Calculated properties

PBEsol run on NiPtCd2Al8 in P2/m, -0.75% biaxial strain in the (001) plane finished: longest Pt–neighbour distance in the first coordination sphere = 2.578 Å, relative change in the (001) interplanar spacing = 0.649 %
PBEsol run on IrPt7 in Cmmm, -1.5% biaxial strain in the (001) plane finished: longest Pt–neighbour distance in the first coordination sphere = 2.788 Å, relative change in the (001) interplanar spacing = 1.931 %
PBE run on Pt2SiGe in Pmc21, orthorhombic, biaxial ε∥ = -0.5%, (001) plane finished: longest Pt–neighbour distance in the first coordination sphere = 3.005 Å, relative change in the (001) interplanar spacing = 0.543 %
PBEsol run on Pt2Ni2GeSi3 in Pm, monoclinic, biaxial ε∥ = +0.8%, (001) plane finished: longest Pt–neighbour distance in the first coordination sphere = 2.918 Å, relative change in the (001) interplanar spacing = -0.854 %